Calculations on a vacancy–C defect pair (V_{O}–C_{Si}) in alpha-quartz O2Si (spin-1/2 center with charge -1 and roughly C1 symmetry) with HSE06 hybrid DFT yield a total spin population on the C atoms of 0.69 electrons, a total spin population on the O atoms of 0.23 electrons and a total spin population on the Si atoms of 0.08 electrons. Calculations on a vacancy–Mg defect pair (V_{C}–Mg_{Si}) in 4H-CSi (4H polytype, C(h) and Si(k) sites, q = -1, S = 1/2, symmetry ~Cs) with HSE06 hybrid DFT yield a total spin population on the C atoms of 0.25 electrons, a total spin population on the Mg atoms of 0.03 electrons and a total spin population on the Si atoms of 0.71 electrons. Calculations on C on O's site next to Si on Hf's site in monoclinic HfO2 (P21/c) (charge +3, spin 1/2, on the O site with 3 Hf at a mean 2.08 Å, about C1 symmetry) with HSE06 hybrid DFT yield a total spin population on the C atoms of 0.57 electrons, a total spin population on the Hf atoms of 0.11 electrons, a total spin population on the O atoms of 0.30 electrons and a total spin population on the Si atoms of 0.03 electrons.